Within SevenNet-0 (machine-learned potential), orthorhombic NiCo₂ (Pnma, No. 62) is found to have a shear modulus (Hill average) of 64.70 GPa, a Young's modulus (Hill average) of 171.2 GPa, a highest zone-centre vibration of the computed cell of 256.8 cm⁻¹, a Poisson's ratio (Hill average) of 0.324, a longitudinal speed of sound in a polycrystal of 5.256 km/s and a transverse speed of sound in a polycrystal of 2.685 km/s.
Within MACE-MPA-0 (machine-learned potential), monoclinic NiIr₃La₂As₂P₂ (P2, No. 3) (m/n superlattice, m = 2, n = 2) is found to have a shear modulus (Hill average) of 43.31 GPa, a Young's modulus (Hill average) of 117.0 GPa, a Poisson's ratio (Hill average) of 0.351, a longitudinal speed of sound in a polycrystal of 4.259 km/s, a transverse speed of sound in a polycrystal of 2.041 km/s and an elastic Debye temperature of 260.9 K.
Within MACE-MPA-0 (machine-learned potential), monoclinic Sn₂Ge₂SeSTe₂ (Pc, No. 7) (m/n superlattice, m = 2, n = 2) is found to have a shear modulus (Hill average) of 14.05 GPa, a Young's modulus (Hill average) of 36.60 GPa, a Poisson's ratio (Hill average) of 0.303, a longitudinal speed of sound in a polycrystal of 2.991 km/s, a transverse speed of sound in a polycrystal of 1.592 km/s and an elastic Debye temperature of 174.3 K.
hexagonal Cu₂Ti (P6/mmm, No. 191) was studied in PET-OMat-S (machine-learned potential), where its shear modulus (Hill average) equals 60.93 GPa, its Young's modulus (Hill average) equals 159.1 GPa, its elastic constant C11 equals 245.6 GPa, its elastic constant C12 equals 97.45 GPa, its elastic constant C13 equals 65.32 GPa and its elastic constant C33 equals 280.0 GPa.